First-principles data

Within HSE, a Re_Al center in wurtzite AlN (charge -1, spin 5/2, about C3v symmetry, nucleus: Al with 4 N at 1.85 to 1.90 Å, 3.22 Å from the atom with the most spin, mean of 3 alike) (remark: the isotropic part lacks core polarization) is found to have a smallest-magnitude principal component of A(²⁷Al) of 5.00 MHz, a ²⁷Al principal hyperfine constant Aii (middle in magnitude) of 5.60 MHz and a largest-magnitude principal component of A(²⁷Al) of 7.04 MHz.